{"compound": "PtTiY", "space_group": "P4/nmm", "method": "rMS-RPBEl", "DOS within ~0.2 eV of E_F [states/eV per atom]": 1.056}